With binary-encounter-Bethe (BEB) theory on G0W0 levels//ωB97X-D3(BJ), we obtain for gaseous Ge(NH2)2 (name: diamidogermanium) (remark: not checked against measurements) an electron energy at the ionization cross section maximum of 68 eV.

With binary-encounter-Bethe (BEB) theory on G0W0 levels//ωB97X-D3(BJ), we obtain for gaseous SeI2 (name: selenium diiodide) (remark: not checked against measurements) an electron energy at the ionization cross section maximum of 53 eV.

With binary-encounter-Bethe (BEB) theory on G0W0 levels//ωB97X-D3(BJ), we obtain for gaseous GaPhCl2 (name: dichloro(phenyl)gallium) (remark: not checked against measurements) an electron energy at the ionization cross section maximum of 72 eV.

Calculations on gaseous Sb(tBu)Cl2 (name: (tert-butyl)dichloroantimony) with binary-encounter-Bethe (BEB) theory on G0W0 levels//ωB97X-D3(BJ) (remark: not checked against measurements) yield an electron energy at the ionization cross section maximum of 68 eV.

Calculations on gaseous SiHMeCl2 (name: dichloro(methyl)silane) with binary-encounter-Bethe (BEB) theory on G0W0 levels//ωB97X-D3(BJ) (remark: not checked against measurements) yield an electron energy at the ionization cross section maximum of 68 eV.

With binary-encounter-Bethe (BEB) theory on Hartree-Fock orbitals with an ωB97M-V threshold, we obtain for gaseous InCl2(hmds) (name: (bis(trimethylsilyl)amido)dichloroindium) (remark: not checked against measurements) an electron energy at the ionization cross section maximum of 74 eV.

Calculations on gaseous InMe(hfac) (name: (hexafluoroacetylacetonato)(methyl)indium) with binary-encounter-Bethe (BEB) theory on G0W0 levels//ωB97X-D3(BJ) (remark: not checked against measurements) yield an electron energy at the ionization cross section maximum of 98 eV.

Calculations on gaseous InF (name: indium monofluoride) with binary-encounter-Bethe (BEB) theory on G0W0 levels//ωB97X-D3(BJ) (remark: not checked against measurements) yield an electron energy at the ionization cross section maximum of 98 eV.